Computed values

r²SCAN predicts that interstitial oxygen near the interface between amorphous HfO₂ and the underlying amorphous In₃GaZn₂O₈ (5.8 Å into the amorphous In3GaZn2O8 from interface 2, bonded to 1 O at charge +2, bonded to 1 Ga + 2 In + 1 Zn at charge -2) (remark: one site in one model; one charge is only metastable; the glass itself may hold the carrier; the defect moves or rebonds away from this site; not converged with the cell's size; the same calculation in HSE06 missed its lab check) has a Fermi level above the amorphous In₃GaZn₂O₈ VBM at which charge states +1 and 0 have equal formation energy of -0.15 eV.
TASK predicts that interstitial hydrogen near the interface between amorphous Al₂O₃ and the underlying amorphous In₃GaZn₂O₈ (distance to interface 1 = 0.5 Å, in a-In₃GaZn₂O₈, CN(O) = 1 at q = +1, CN(Ga) = 1 and CN(Zn) = 1 at q = -1) (remark: one site in one model; a metastable level in HSE06; the same calculation in HSE06 missed its lab check) has a Fermi level above the amorphous In₃GaZn₂O₈ VBM at which charge states 0 and -1 have equal formation energy of 1.06 eV.